Calculated properties

With HSE06 hybrid DFT, we obtain for the point defect P(Se) in SSeTlY (space group No. 186) (1-in-8 replacement) (remark: doubtful) a net spin magnetization integrated over the cell of 0.500 μ_B and a maximum local spin moment of 0.146 μ_B. With HISS, we obtain for the (11-20) surface of Nb4W2Mo3 (space group P-3m1) (4.5 Å film) (remark: doubtful: it includes the strain energy of another functional's geometry) a surface formation energy of 3.21 J/m². With r2SCAN meta-GGA, we obtain for a (010)-oriented surface of Ca3Ge4Ir2 (space group No. 12) (slab thickness = 4.3 Å) a work function Φ of 3.77 eV. Calculations on the neutral point defect C(i) in Pd6SbV (space group No. 123) (pure-element reservoirs, 32-atom supercell) with r2SCAN+D3(BJ)-ATM (remark: doubtful: it includes the strain energy of another functional's geometry) yield a ΔEf of 2.18 eV.